Simulation summary

Task: estimate the HSE result for a rhenium dopant on a silicon site in 4H-silicon carbide (#186) (most stable configuration of each charge state) (remark: not checked against measurements).
Answer: relaxation volume in charge state 0 6.6 Å^3, strain derivative of the formation energy in charge state 0 under tensile biaxial strain in the (001) plane -175 meV/%, minimum ∂E_form/∂ε over orientations, uniaxial tension along [100] with lateral relaxation, charge state 0 -77 meV/% and strain derivative of the defect formation energy for uniaxial stress along [100] (tensile strain positive), charge state 0, maximum over defect orientations -53 meV/%

Q: What does HSE give for N on O's site next to Sc on Hf's site in HfO2 (Pca21) (in its lowest form at each charge) (remark: not checked against measurements)?
A: The relaxation volume at charge +1, Fermi level at the top of the valence band is 4.5 Å^3 and the trace of the relaxation volume tensor for q = +1, E_F at the CBM is 5.9 Å^3.

Task: estimate the r²SCAN result for a fluorine dopant on an oxygen site next to a lanthanum dopant on an aluminum site in α-aluminum oxide (most stable configuration of each charge state) (remark: not checked against measurements).
Answer: relaxation volume at charge -1, Fermi level at the top of the valence band 22.1 Å^3, trace of the relaxation volume tensor for q = -1, E_F at the CBM 14.2 Å^3, strain derivative of the defect formation energy, dE_f/dε, for biaxial tension in the (001) plane, q = -1, E_F at the VBM -845 meV/%, dE_f/dε for uniaxial stress ∥ [100] (ε > 0 in tension, q = -1, E_F = E_VBM, min. over orientations) -310 meV/% and strain coefficient of the formation energy (tension positive) for uniaxial loading along [100] with free lateral relaxation, most positive over orientations, charge -1, Fermi level at E_V -286 meV/%

Task: estimate the r²SCAN result for a carbon interstitial defect in ZB gallium(III) arsenide (most stable configuration of each charge state).
Answer: relaxation volume at charge +1, Fermi level at the top of the valence band 15.5 Å^3, trace of the relaxation volume tensor for q = +1, E_F at the CBM 33.2 Å^3, minimum dE_f/dε over defect orientations for biaxial tensile strain in the (001) plane, q = +1, E_F at the VBM -159 meV/%, maximum dE_f/dε over defect orientations for biaxial tensile strain in the (001) plane, q = +1, E_F at the VBM 77 meV/%, dE_f/dε for uniaxial stress ∥ [110] (ε > 0 in tension, q = +1, E_F = E_VBM, min. over orientations) -78 meV/% and strain coefficient of the formation energy (tension positive) for uniaxial loading along [110] with free lateral relaxation, most positive over orientations, charge +1, Fermi level at E_V 87 meV/%